Calculated properties

We ran r2SCAN+rVV10 on Th<sub>2</sub>IrH<sub>3</sub>O<sub>2</sub> (#71) and found that its magnetic moment per atom is 0.00 μ_B/atom.

We ran DFT-r2SCAN on RbAu (#218) and found that its magnetic moment per atom is 0.00 μ_B/atom.

When AgCuSF<sub>6</sub> (#2) is calculated with r2SCAN+rVV10, the magnetic moment per atom is 0.00 μ_B/atom.

When Cu<sub>3</sub>ScO<sub>3</sub> (#20) is calculated with r2SCAN+rVV10, the magnetic moment per atom is 0.00 μ_B/atom.

When Hf<sub>4</sub>CoPd<sub>5</sub>Sn<sub>4</sub> (#111) is calculated with DFT-r2SCAN, the magnetic moment per atom is 0.00 μ_B/atom.

When BaNiTiO<sub>4</sub> (#139) is calculated with r2SCAN+U, the magnetic moment per atom is 0.00 μ_B/atom.

We ran DFT-r2SCAN on SrAl3B (P-1) and found that its magnetic moment per atom is 0.00 μ_B/atom.

We ran DFT-r2SCAN on KZn2Po2 (P-1) and found that its magnetic moment per atom is 0.00 μ_B/atom.